Simulation summary

GaAl2AsSb2 (Imm2)
functional: HSE06@PBE
calculated band gap E_g: 1.1 eV

intermetallic RuFeNiAl (F-43m, No. 216)
functional: GGA-PBE
cell volume per atom: 13 Å3/atom

hafnium titanium vanadium nitride HfTi3VN5 (Cm, No. 8), (100) in-plane biaxial strain of -1%
functional: MACE-MPA-0 (machine-learned potential)
E(ε) − E(0): 2.883 meV per atom
average in-plane stress (tensile positive): -4.746 GPa

ordered PbSe0.6Te0.4 (C2/m, No. 12), (0001) in-plane biaxial strain of -0.8%
functional: GFN1-xTB (tight binding)
cell volume per atom: 27 Å3/atom